Simulation summary

1. tetragonal CaTiPt2Ga (I-4m2, No. 119): PET-MAD-S 1.6 (machine-learned potential) modulus of rigidity (Hill average) 36.08 GPa, E_Hill 97.92 GPa, single-crystal elastic constant C11 136.2 GPa, single-crystal elastic constant C12 93.13 GPa, single-crystal elastic constant C13 99.76 GPa, single-crystal elastic constant C33 185.9 GPa
2. Ga4Al3P7 (R3m): PET-OMAD-S (machine-learned potential) modulus of rigidity (Hill average) 43.98 GPa, E_Hill 111.6 GPa, single-crystal elastic constant C11 147.8 GPa, single-crystal elastic constant C12 50.88 GPa, single-crystal elastic constant C13 42.00 GPa, single-crystal elastic constant C33 157.5 GPa
3. orthorhombic CaRh2C2 (Fddd, No. 70): MACE-MPA-0 (machine-learned potential) modulus of rigidity (Hill average) 43.76 GPa, E_Hill 118.8 GPa, Voigt-Reuss-Hill Poisson ratio ν_VRH 0.357, polycrystalline P-wave velocity 5.492 km s⁻¹, S-wave velocity of the polycrystalline material 2.589 km s⁻¹, θD from the mean sound velocity 362.2 K
4. tetragonal In4PAsSb2 (P-4m2, No. 115): DFT-PBEsol modulus of rigidity (Hill average) 22.72 GPa, E_Hill 59.23 GPa, single-crystal elastic constant C11 84.68 GPa, single-crystal elastic constant C12 26.50 GPa, single-crystal elastic constant C13 39.88 GPa, single-crystal elastic constant C33 70.26 GPa
5. tetragonal NbV5Ir2 (P-4m2, No. 115): PET-MAD-S 1.6 (machine-learned potential) modulus of rigidity (Hill average) 112.0 GPa, E_Hill 282.9 GPa, highest Gamma-point phonon wavenumber of the calculated cell 337.3 cm-1, ΔH_mix relative to Nb3Ir (Pm-3n) and V3Ir (Pm-3n) 49.12 meV/atom, Voigt-Reuss-Hill Poisson ratio ν_VRH 0.263, polycrystalline P-wave velocity 5.688 km s⁻¹
6. cubic NiRh3Al8 (Pm-3m, No. 221): PET-OMat-S (machine-learned potential) modulus of rigidity (Hill average) 25.11 GPa, E_Hill 70.46 GPa, single-crystal elastic constant C11 151.8 GPa, single-crystal elastic constant C12 106.1 GPa, single-crystal elastic constant C44 26.74 GPa, Voigt-Reuss-Hill Poisson ratio ν_VRH 0.403
7. tetragonal CsK3H4 (I4/mmm, No. 139): PET-OMat-S+D3(BJ) (machine-learned potential) modulus of rigidity (Hill average) 9.81 GPa, E_Hill 23.76 GPa, single-crystal elastic constant C11 30.75 GPa, single-crystal elastic constant C12 4.22 GPa, single-crystal elastic constant C13 5.16 GPa, single-crystal elastic constant C33 32.87 GPa
8. rhombohedral CsLi2CeCl6 (R-3, No. 148): DFT-PBEsol modulus of rigidity (Hill average) 6.81 GPa, E_Hill 17.69 GPa, largest atomic spin magnetic moment 0.973 Bohr magnetons, Voigt-Reuss-Hill Poisson ratio ν_VRH 0.299, polycrystalline P-wave velocity 2.996 km s⁻¹, S-wave velocity of the polycrystalline material 1.603 km s⁻¹
9. arsenopyrite-type FeSbS: PET-OMAD-S (machine-learned potential) modulus of rigidity (Hill average) 83.37 GPa, E_Hill 206.6 GPa, Voigt-Reuss-Hill Poisson ratio ν_VRH 0.239, polycrystalline P-wave velocity 5.785 km s⁻¹, S-wave velocity of the polycrystalline material 3.387 km s⁻¹, θD from the mean sound velocity 444.0 K
10. tetragonal Ga5P3As2 (I-4m2, No. 119): DFT-r2SCAN modulus of rigidity (Hill average) 54.20 GPa, E_Hill 133.3 GPa, single-crystal elastic constant C11 163.9 GPa, single-crystal elastic constant C12 26.56 GPa, single-crystal elastic constant C13 56.51 GPa
11. orthorhombic Ru2Cu2Co (Immm, No. 71): PET-OMat-S (machine-learned potential) modulus of rigidity (Hill average) 80.07 GPa, E_Hill 211.2 GPa, Voigt-Reuss-Hill Poisson ratio ν_VRH 0.319, polycrystalline P-wave velocity 5.410 km s⁻¹, S-wave velocity of the polycrystalline material 2.788 km s⁻¹, θD from the mean sound velocity 400.3 K
12. triclinic In6Te3Se2S (P1, No. 1): SevenNet-l3i5+D3(BJ) (machine-learned potential) modulus of rigidity (Hill average) 11.15 GPa, E_Hill 28.73 GPa, highest Gamma-point phonon wavenumber of the calculated cell 231.2 cm-1, ΔH_mix relative to In2TeSe (Cm) and In2TeS (Cm) 0.291 meV/atom, Voigt-Reuss-Hill Poisson ratio ν_VRH 0.288
13. NbSi2C3 (I-4m2): PET-OMAD-S (machine-learned potential) modulus of rigidity (Hill average) 73.27 GPa, E_Hill 196.2 GPa, single-crystal elastic constant C11 370.5 GPa, single-crystal elastic constant C12 71.40 GPa, single-crystal elastic constant C13 152.8 GPa, single-crystal elastic constant C33 334.9 GPa
14. tetragonal ZrCu4ZnAl2 (P4/mmm, No. 123): MACE-MPA-0 (machine-learned potential) modulus of rigidity (Hill average) 51.08 GPa, E_Hill 135.0 GPa, single-crystal elastic constant C11 213.9 GPa, single-crystal elastic constant C12 54.80 GPa, single-crystal elastic constant C13 111.5 GPa, single-crystal elastic constant C33 149.3 GPa
15. monoclinic K2LaBiSe4 (P2/m, No. 10): PET-MAD-S 1.6 (machine-learned potential) modulus of rigidity (Hill average) 19.66 GPa, E_Hill 49.14 GPa, highest Gamma-point phonon wavenumber of the calculated cell 158.9 cm-1, Voigt-Reuss-Hill Poisson ratio ν_VRH 0.250, polycrystalline P-wave velocity 3.473 km s⁻¹, S-wave velocity of the polycrystalline material 2.006 km s⁻¹
16. trigonal Sn2Cd4SeTe5 (P3m1, No. 156): PET-MAD-S 1.6 (machine-learned potential) modulus of rigidity (Hill average) 21.08 GPa, E_Hill 55.13 GPa, single-crystal elastic constant C11 74.24 GPa, single-crystal elastic constant C12 34.95 GPa, single-crystal elastic constant C13 34.12 GPa, single-crystal elastic constant C33 74.08 GPa
17. monoclinic Cu2CdSiTe3S (Cm, No. 8): MACE-MPA-0+D3(BJ) (machine-learned potential) modulus of rigidity (Hill average) 17.61 GPa, E_Hill 47.81 GPa, highest Gamma-point phonon wavenumber of the calculated cell 404.3 cm-1, ΔH_mix relative to Cu2CdSiS4 (I-42m) and Cu2CdSiTe4 (I-42m) 22.82 meV/atom, Voigt-Reuss-Hill Poisson ratio ν_VRH 0.357, polycrystalline P-wave velocity 3.765 km s⁻¹
18. LaPdGa (Imm2): PET-OMat-S (machine-learned potential) modulus of rigidity (Hill average) 16.48 GPa, E_Hill 45.81 GPa, Voigt-Reuss-Hill Poisson ratio ν_VRH 0.390, polycrystalline P-wave velocity 3.428 km s⁻¹, S-wave velocity of the polycrystalline material 1.457 km s⁻¹, θD from the mean sound velocity 173.8 K
19. monoclinic InAlGaP3 (Cc, No. 9): PET-OMAD-S (machine-learned potential) modulus of rigidity (Hill average) 36.96 GPa, E_Hill 95.20 GPa, highest Gamma-point phonon wavenumber of the calculated cell 425.7 cm-1, ΔH_mix relative to InAl2P3 (Cc) and InGa2P3 (Cc) 1.770 meV/atom, Voigt-Reuss-Hill Poisson ratio ν_VRH 0.288, empirical Vickers hardness estimate 5.582 GPa
20. cubic Ru4NiRh3P4 (P-43m, No. 215): DFT-PBEsol modulus of rigidity (Hill average) 78.32 GPa, E_Hill 213.2 GPa, single-crystal elastic constant C11 481.5 GPa, single-crystal elastic constant C12 143.7 GPa, single-crystal elastic constant C44 44.11 GPa, Voigt-Reuss-Hill Poisson ratio ν_VRH 0.361
21. Cu2SiS3 (Imm2): PBEsol+D3 modulus of rigidity (Hill average) 36.76 GPa, E_Hill 98.26 GPa, Voigt-Reuss-Hill Poisson ratio ν_VRH 0.336, polycrystalline P-wave velocity 6.018 km s⁻¹, S-wave velocity of the polycrystalline material 2.989 km s⁻¹
22. orthorhombic Na2PdS2 (Cmc2_1, No. 36): SevenNet-l3i5 (machine-learned potential) modulus of rigidity (Hill average) 10.69 GPa, E_Hill 29.16 GPa, Voigt-Reuss-Hill Poisson ratio ν_VRH 0.364, polycrystalline P-wave velocity 3.787 km s⁻¹, S-wave velocity of the polycrystalline material 1.752 km s⁻¹, θD from the mean sound velocity 214.2 K
23. monoclinic Cs3RbAuI2Cl (Pm, No. 6): SevenNet-l3i5+D3(BJ) (machine-learned potential) modulus of rigidity (Hill average) 3.86 GPa, E_Hill 10.38 GPa, highest Gamma-point phonon wavenumber of the calculated cell 109.1 cm-1, ΔH_mix relative to Rb4AuI2Cl (P2/m) and Cs4AuI2Cl (P2/m) 1.218 meV/atom, Voigt-Reuss-Hill Poisson ratio ν_VRH 0.346, polycrystalline P-wave velocity 1.979 km s⁻¹
24. monoclinic ScHfTi2N4 (P2/m, No. 10): SevenNet-l3i5 (machine-learned potential) modulus of rigidity (Hill average) 133.5 GPa, E_Hill 341.6 GPa, Voigt-Reuss-Hill Poisson ratio ν_VRH 0.279, polycrystalline P-wave velocity 7.704 km s⁻¹, S-wave velocity of the polycrystalline material 4.263 km s⁻¹, θD from the mean sound velocity 643.6 K
25. rhombohedral MgLa2SiO6 (R-3, No. 148): DFT-PBEsol (remark: doubtful: two programs disagree under PBEsol) modulus of rigidity (Hill average) 59.02 GPa, E_Hill 159.4 GPa, Voigt-Reuss-Hill Poisson ratio ν_VRH 0.350, polycrystalline P-wave velocity 6.295 km s⁻¹, S-wave velocity of the polycrystalline material 3.020 km s⁻¹, θD from the mean sound velocity 455.5 K
26. hexagonal ZrAuIn (P-6m2, No. 187): PET-OMAD-S (machine-learned potential) modulus of rigidity (Hill average) 52.40 GPa, E_Hill 137.0 GPa, single-crystal elastic constant C11 218.7 GPa, single-crystal elastic constant C12 102.9 GPa, single-crystal elastic constant C13 79.95 GPa, single-crystal elastic constant C33 140.8 GPa
27. orthorhombic Sr4BiAs (Cmcm, No. 63): PET-OMAD-S (machine-learned potential) modulus of rigidity (Hill average) 20.20 GPa, E_Hill 48.84 GPa, Voigt-Reuss-Hill Poisson ratio ν_VRH 0.209, polycrystalline P-wave velocity 3.298 km s⁻¹, S-wave velocity of the polycrystalline material 2.001 km s⁻¹, θD from the mean sound velocity 201.7 K
28. zinc-blende ZnO: DFT-PBEsol modulus of rigidity (Hill average) 38.79 GPa, E_Hill 107.0 GPa, single-crystal elastic constant C11 172.1 GPa, single-crystal elastic constant C12 134.7 GPa, single-crystal elastic constant C44 62.96 GPa; vs lab value: ZnO (P63mc): shear modulus 45.6 GPa (polycrystal, 298 K), Young's modulus 123.5 GPa (polycrystal, 298 K)
29. Ba2Au2CoO2Se2 (I4/mmm): PET-OMat-S (machine-learned potential) modulus of rigidity (Hill average) 25.50 GPa, E_Hill 67.77 GPa, single-crystal elastic constant C11 112.6 GPa, single-crystal elastic constant C12 67.36 GPa, single-crystal elastic constant C13 53.91 GPa, single-crystal elastic constant C33 63.00 GPa
30. monoclinic AuCuGa2Te2Se2 (C2, No. 5): SOGGA modulus of rigidity (Hill average) 21.38 GPa, E_Hill 57.63 GPa, highest Gamma-point phonon wavenumber of the calculated cell 238.5 cm-1, ΔH_mix relative to AuCuGa2Te4 (I-42m) and AuCuGa2Se4 (I-42m) 8.797 meV/atom, Voigt-Reuss-Hill Poisson ratio ν_VRH 0.348, polycrystalline P-wave velocity 3.688 km s⁻¹
31. cubic Ba2RhVO6 (Fm-3m, No. 225): DFT (LDA) modulus of rigidity (Hill average) 101.4 GPa, E_Hill 260.9 GPa, single-crystal elastic constant C11 328.1 GPa, single-crystal elastic constant C12 141.2 GPa, single-crystal elastic constant C44 107.1 GPa
32. orthorhombic Mg3HfZr2Ir3In3 (Imm2, No. 44): MACE-MPA-0+D3(BJ) (machine-learned potential) modulus of rigidity (Hill average) 61.90 GPa, E_Hill 164.8 GPa, highest Gamma-point phonon wavenumber of the calculated cell 325.6 cm-1, ΔH_mix relative to MgZrIrIn (F-43m) and MgHfIrIn (F-43m) -1.649 meV/atom, Voigt-Reuss-Hill Poisson ratio ν_VRH 0.331, polycrystalline P-wave velocity 4.792 km s⁻¹